[r2SCAN] InGaZnO4 in a low-density amorphous state at 4.75 g/cm³, O atom (bonded to 2 In and 1 Ga at 1.89 to 2.09 Å), melt-quench model no. 6, without defects (remark: such values missed their lab check; a learned potential made the glass): ¹⁷O C_Q = 4.02 MHz, EFG asymmetry parameter η = 0.65